First-principles data

Hf3S4Se2 (P3m1), neutral Se-on-S antisite (site 3 of 4), 36-atom cell, from the pure elements by SCAN (remark: doubtful: it includes the strain energy of another functional's geometry) → defect formation energy 0.55 eV
ordered Ge0.5Si2.5N4 (Pm), point defect Vac_Si^0 (site 1 of 5), 28-atom simulation cell, with respect to the elemental phases by MACE-MPA-0 (machine-learned potential) → defect formation energy 11.54 eV
Cd4ZnSe4Te (Cm), point defect Vac_Se^0 (site 3 of 4), 30-atom simulation cell, with respect to the elemental phases by MS2 (remark: doubtful: it includes the strain energy of another functional's geometry) → defect formation energy 3.09 eV
Ga3Sb2As (Imm2), point defect H_i^0, 30-atom simulation cell, with respect to the elemental phases by DFT (r2SCAN) → defect formation energy 1.65 eV
Hf2CN (R-3m), neutral N vacancy, 28-atom cell, from the pure elements by PET-MAD-S 1.6 (machine-learned potential) → defect formation energy 3.72 eV
Si2GeN4 (P1), point defect Vac_Si^0 (site 8 of 8), 28-atom simulation cell, with respect to the elemental phases by DFT-PBE (remark: doubtful: it includes the strain energy of another functional's geometry) → defect formation energy 11.31 eV
GaAs (P3m1), neutral O interstitial, 36-atom cell, Ga-rich by DFT-PBE (remark: doubtful: it includes the strain energy of another functional's geometry) → defect formation energy -0.66 eV
GeSSe (P3m1), point defect Vac_S^0 (site 2 of 2), 24-atom simulation cell, with respect to the elemental phases by PBE+D3(BJ) → defect formation energy 1.42 eV
ordered AlP0.375As0.625 (R3m), point defect Vac_Al^0 (site 8 of 8), 48-atom simulation cell, with respect to the elemental phases by DFT-PBE (remark: doubtful: it includes the strain energy of another functional's geometry) → defect formation energy 3.72 eV
ordered In0.8Ga0.2As (Cm), point defect Vac_In^0 (site 1 of 4), 30-atom simulation cell, with respect to the elemental phases by DFT-PBEsol (remark: doubtful) → defect formation energy 3.02 eV
Y3Sc2AlN6 (P3m1), neutral Sc vacancy (site 2 of 2), 36-atom cell, from the pure elements by MACE-MPA-0 (machine-learned potential) → defect formation energy 8.34 eV
GaAl5N6 (Cm), point defect Al_i^0, 24-atom simulation cell, with respect to the elemental phases by revPBE+D3(BJ) (remark: doubtful: it includes the strain energy of another functional's geometry) → defect formation energy 6.58 eV
wurtzite MgO, point defect Vac_Mg^0, O-rich case, periodic cell with 48 atoms by DFT-PBE → defect formation energy 3.29 eV
SnGe4SeTe4 (Cm), point defect Vac_Te^0 (site 4 of 4), 30-atom simulation cell, with respect to the elemental phases by DFT (r2SCAN) (remark: doubtful: it includes the strain energy of another functional's geometry) → defect formation energy 2.42 eV
Be4TeO7 (F-43m), point defect Vac_Te^0, 48-atom simulation cell, with respect to the elemental phases by SevenNet-0 (machine-learned potential) → defect formation energy 13.74 eV
Si2CGe (P-4m2), neutral Si-on-Ge antisite, under -1% of biaxial strain in the (001) plane (on the ordered crystal's own axes), 32-atom cell, from the pure elements by PET-OMat-S (machine-learned potential) → defect formation energy -0.24 eV
PtPdGeSi (Pm), point defect Vac_Ge^0 (next to 2 Pd, 4 Pt and 2 Si), 32-atom simulation cell, with respect to the elemental phases by DFT (LDA) → defect formation energy 1.21 eV
TaWS3Se (P3m1), neutral W-on-Ta antisite, 24-atom cell, from the pure elements by DFT (r2SCAN) (remark: doubtful: it includes the strain energy of another functional's geometry) → defect formation energy 0.77 eV
GaAl3N4 (Pmn21), neutral Al-on-Ga antisite, 32-atom cell, from the pure elements by PBE+D3(BJ) (remark: doubtful: it includes the strain energy of another functional's geometry) → defect formation energy -1.96 eV
ScGaN2 (P3m1), neutral N interstitial, 36-atom cell, from the pure elements by MACE-MPA-0 (machine-learned potential) → defect formation energy 1.92 eV
NiO (R-3m), point defect Vac_O^0, O-rich case, periodic cell with 28 atoms by DFT-PBE (remark: doubtful: it includes the strain energy of another functional's geometry) → defect formation energy 2.25 eV
ordered Ge0.1875Si0.8125 (Cm), point defect H_i^0, Ge-rich case, periodic cell with 32 atoms by DFT-PBEsol → defect formation energy 1.32 eV
ScGaYAlN4 (Pm), point defect Vac_N^0 (next to 2 Ga, 1 Sc and 1 Y), 32-atom simulation cell, with respect to the elemental phases by r2SCAN+D3(BJ)-ATM (remark: doubtful: it includes the strain energy of another functional's geometry) → defect formation energy 3.26 eV
Si5C3 (Pm), point defect Vac_Si^0 (site 3 of 5), Si-rich case, periodic cell with 32 atoms by PET-OMAD-S (machine-learned potential) → defect formation energy 0.12 eV
HfN (P63/mmc), neutral N vacancy, 36-atom cell, N-rich by PET-OMat-S (machine-learned potential) → defect formation energy 3.41 eV
MgGeN2 (R-3m), point defect H_i^0, 28-atom simulation cell, with respect to the elemental phases by PET-MAD-S 1.6 (machine-learned potential) → defect formation energy 1.72 eV
argutite (GeO2), point defect Vac_O^0, O-rich case, periodic cell with 24 atoms by DFT (LDA) → defect formation energy 5.22 eV
ordered Sb2S1.5Te1.5 (P-1), point defect Vac_Sb^0 (site 2 of 2), 30-atom simulation cell, with respect to the elemental phases by DFT (LDA) → defect formation energy 1.53 eV
TaWSe4 (P-6m2), point defect Vac_Ta^0, 24-atom simulation cell, with respect to the elemental phases by PBE+D3(BJ) → defect formation energy 3.96 eV
Cs2AgInBr6 (I4/mmm), point defect Vac_Cs^0, 30-atom simulation cell, with respect to the elemental phases by DFT-PBE → defect formation energy 4.59 eV
Ge2SiC (P3m1), neutral Ge vacancy (next to 1 C), 32-atom cell, from the pure elements by DFT-PBE (remark: doubtful: it includes the strain energy of another functional's geometry) → defect formation energy -1.53 eV
GaAlPSb (Cm), point defect P_Sb^0, (10-10) biaxial strain ε = -1.5% (indexed on the ordered crystal's axes), 36 atoms per cell, elemental reference states by DFT (r2SCAN) → defect formation energy -1.01 eV